DFT results

potassium copper sulfide K3CuS2 (Ibam)
functional: HSEsol
mean atomic volume: 30.0 Å³ per atom